DFT results

* NiRh3Al8 (No. 221): HSE (remark: doubtful: it includes the strain energy of another functional's geometry) energy of mixing from RhAl2 and NiAl2 in the Fm-3m structure 3.681 meV/atom